Relaxed structures from a DFT study of In on Al's site in Al2SbAs (P-4m2)

They can include metastable forms and reference structures, such as a clean host or a free molecule. Learned potentials proposed many of the starting structures, and made any amorphous part.

A periodic cell (Al23As12InSb12), relaxed in r2SCAN+rVV10:
48
Lattice="-4.1789 -8.3578 -5.9181 4.1789 -8.3578 5.9181 -8.3578 4.1789 5.9181" pbc="T T T"
As -6.387 -6.267 -2.884
Al -2.114 -12.53 -1.634
Al -6.286 -8.368 -1.578
Al -2.064 -8.372 -1.571
Al -6.296 -4.163 -1.58
Al -2.069 -4.166 -1.573
Sb -4.175 -8.351 -0.002
Sb -8.376 -4.165 0.02
Sb -4.179 -4.176 -0.008
Sb 0.016 -4.18 0.022
In 0.004 -14.624 1.573
Al -4.185 -10.445 1.585
Al -0.009 -10.441 1.599
Al -8.354 -6.264 1.597
Al -4.172 -6.259 1.587
Al -0.006 -6.268 1.598
Al -8.322 -2.081 1.613
Al -4.164 -2.092 1.593
Al 0.005 -2.093 1.599
As -6.269 -10.45 2.948
As 2.078 -10.47 2.947
As -6.254 -6.256 2.945
As -2.099 -10.451 2.955
As -10.446 -6.252 2.953
As -2.09 -6.268 2.961
As 2.08 -6.275 2.954
As -10.333 -2.09 3.046
As -6.237 -2.089 2.965
As -2.082 -2.085 2.96
Al -6.252 -12.548 4.289
Al -2.092 -8.361 4.314
Al 2.061 -8.374 4.284
Al -6.246 -8.35 4.287
Al -6.261 -4.178 4.318
Al -2.086 -4.177 4.316
Al -6.265 0 4.322
Sb -8.361 -8.256 5.824
Sb -4.179 -8.364 5.917
Sb 0.001 -8.364 5.913
Sb -8.336 -4.177 5.939
Sb -4.173 -4.179 5.919
Sb 0.003 -4.183 5.917
Sb -4.187 -0.006 5.939
Al -4.194 -6.272 7.504
Al -0.036 -6.277 7.505
Al -4.189 -2.097 7.519
As -2.109 -6.283 8.863
Sb -4.186 -4.278 11.744

A periodic cell (Al47As24InSb24), relaxed in r2SCAN+rVV10 with forces of up to 0.11 eV/Å left:
96
Lattice="0 8.3578 11.8363 8.3578 -12.5367 0 8.3578 12.5367 0" pbc="T T T"
Sb 4.178 -4.177 0.006
Sb 8.356 -4.157 0.001
Sb 12.537 -4.178 0.005
Sb 4.184 0.005 0.002
Sb 8.36 0.008 0.004
Sb 12.532 -0.007 0
Sb 4.179 4.173 0.001
Sb 12.533 4.174 0.002
In 8.358 -10.449 1.577
Al 8.356 -6.237 1.601
Al 4.18 -2.087 1.599
Al 8.357 -2.075 1.602
Al 12.535 -2.091 1.602
Al 4.214 2.09 1.607
Al 8.359 2.092 1.602
Al 12.501 2.084 1.6
Al 4.179 6.266 1.596
Al 8.357 6.257 1.591
Al 12.533 6.267 1.595
Al 8.359 10.416 1.607
As 6.265 -6.263 2.958
As 10.446 -6.263 2.958
As 6.267 -2.088 2.963
As 10.445 -2.087 2.963
As 2.201 2.089 3.043
As 6.288 2.088 2.971
As 10.43 2.089 2.97
As 14.511 2.091 3.04
As 6.27 6.269 2.956
As 10.443 6.267 2.957
As 6.267 10.444 2.964
As 10.45 10.442 2.965
Al 6.264 -4.177 4.327
Al 10.448 -4.177 4.326
Al 2.11 -0.018 4.348
Al 6.271 -0.003 4.33
Al 10.444 -0.002 4.329
Al 14.606 -0.016 4.346
Al 2.109 4.199 4.342
Al 6.272 4.182 4.322
Al 10.438 4.182 4.323
Al 14.606 4.199 4.341
Al 6.266 8.355 4.325
Al 10.445 8.353 4.326
Sb 8.357 -4.181 5.916
Sb 4.195 -0.011 5.939
Sb 8.358 -0.005 5.926
Sb 12.522 -0.01 5.936
Sb 0 4.177 5.911
Sb 4.196 4.182 5.929
Sb 8.355 4.187 5.923
Sb 12.519 4.184 5.927
Sb 4.179 8.358 5.921
Sb 8.356 8.36 5.918
Sb 12.534 8.357 5.92
Sb 8.357 12.538 5.915
Al 8.355 -6.271 7.507
Al 8.358 -2.096 7.516
Al 4.176 2.091 7.515
Al 8.357 2.093 7.51
Al 12.539 2.092 7.513
Al 4.189 6.269 7.516
Al 8.358 6.276 7.519
Al 12.524 6.27 7.516
Al 4.174 10.44 7.525
Al 8.356 10.449 7.513
Al 12.539 10.438 7.525
Al 8.357 14.627 7.513
As 6.271 -2.095 8.88
As 10.443 -2.096 8.882
As 6.264 2.106 8.869
As 10.451 2.106 8.868
As 2.093 6.253 8.863
As 6.27 6.274 8.88
As 10.444 6.275 8.883
As 14.617 6.253 8.864
As 6.268 10.447 8.879
As 10.443 10.448 8.877
As 6.269 14.626 8.875
As 10.445 14.627 8.876
Al 6.244 0.012 10.215
Al 10.467 0.012 10.215
Al 2.092 4.175 10.242
Al 6.264 4.186 10.244
Al 10.448 4.186 10.245
Al 14.621 4.174 10.242
Al 2.108 8.339 10.219
Al 14.604 8.341 10.217
Al 6.273 8.36 10.243
Al 10.444 8.362 10.242
Al 6.265 12.537 10.238
Al 10.447 12.538 10.238
Sb 8.356 0.115 11.752
Sb 8.357 12.529 11.831
Sb 8.357 16.7 11.833
Sb 8.356 20.774 11.754

A periodic cell (Al23As12InSb12), relaxed in HSE06:
48
Lattice="-4.1789 -8.3578 -5.9181 4.1789 -8.3578 5.9181 -8.3578 4.1789 5.9181" pbc="T T T"
As -6.38 -6.267 -2.888
Al -2.112 -12.527 -1.627
Al -6.287 -8.366 -1.575
Al -2.065 -8.368 -1.571
Al -6.295 -4.166 -1.575
Al -2.07 -4.167 -1.572
Sb -8.366 -8.364 0.023
Sb -4.176 -8.352 -0.005
Sb -8.375 -4.164 0.019
Sb -4.178 -4.176 -0.009
Sb 0.015 -4.181 0.02
In 0 -14.627 1.579
Al -4.184 -10.445 1.58
Al -0.01 -10.441 1.592
Al -8.355 -6.262 1.593
Al -4.171 -6.26 1.58
Al -0.004 -6.268 1.595
Al -8.325 -2.082 1.608
Al -4.165 -2.091 1.587
Al 0.004 -2.095 1.594
As 2.076 -10.468 2.946
As -6.253 -6.256 2.944
As -6.269 -10.45 2.951
As -2.1 -10.452 2.956
As -10.448 -6.251 2.952
As -2.09 -6.268 2.959
As 2.082 -6.275 2.959
As -10.34 -2.088 3.038
As -6.238 -2.088 2.964
As -2.082 -2.085 2.961
Al -6.252 -12.549 4.295
Al -2.093 -8.361 4.318
Al 2.065 -8.376 4.292
Al -6.247 -8.348 4.293
Al -6.259 -4.178 4.322
Al -2.085 -4.178 4.319
Al -6.264 -0.001 4.326
Sb -8.361 -8.264 5.829
Sb -4.179 -8.365 5.918
Sb -0.001 -8.363 5.912
Sb -8.337 -4.176 5.936
Sb -4.172 -4.18 5.919
Sb 0.003 -4.183 5.917
Al -4.194 -6.273 7.502
Al -0.033 -6.277 7.501
Al -4.189 -2.097 7.516
As -2.106 -6.283 8.863
Sb -4.185 -4.273 11.749

A periodic cell (Al23As12InSb12), relaxed in DD-RSH-CAM with forces of up to 0.12 eV/Å left:
48
Lattice="-4.1789 -8.3578 -5.9181 4.1789 -8.3578 5.9181 -8.3578 4.1789 5.9181" pbc="T T T"
As -6.388 -6.267 -2.883
Al -2.113 -12.53 -1.626
Al -6.286 -8.368 -1.569
Al -2.063 -8.372 -1.563
Al -6.296 -4.164 -1.571
Al -2.068 -4.167 -1.565
Sb -4.175 -8.351 -0.003
Sb -8.376 -4.165 0.021
Sb -4.179 -4.176 -0.009
In 0.003 -14.623 1.565
Al -4.184 -10.445 1.577
Al -0.009 -10.441 1.591
Al -8.355 -6.265 1.591
Al -4.171 -6.259 1.578
Al -0.007 -6.268 1.59
Al -8.323 -2.081 1.606
Al -4.163 -2.092 1.584
Al 0.004 -2.094 1.592
As -6.269 -10.451 2.948
As 2.078 -10.47 2.948
As -6.253 -6.256 2.945
As -2.099 -10.45 2.956
As -10.447 -6.251 2.954
As -2.091 -6.268 2.962
As 2.079 -6.275 2.954
As -10.333 -2.09 3.046
As -6.237 -2.089 2.966
As -2.081 -2.085 2.962
Al -6.251 -12.548 4.297
Al -2.093 -8.36 4.322
Al 2.062 -8.374 4.292
Al -6.247 -8.35 4.294
Al -6.26 -4.178 4.326
Al -2.086 -4.177 4.324
Al -6.265 0 4.329
Sb -8.361 -8.256 5.823
Sb -4.181 -8.364 5.917
Sb 0.001 -8.365 5.911
Sb -8.335 -4.178 5.938
Sb -4.173 -4.179 5.919
Sb 0.004 -4.182 5.916
Sb -8.341 -0.001 5.939
Sb -4.189 -0.005 5.939
Al -4.195 -6.272 7.497
Al -0.036 -6.277 7.495
Al -4.19 -2.097 7.512
As -2.108 -6.283 8.863
Sb -4.185 -4.278 11.744
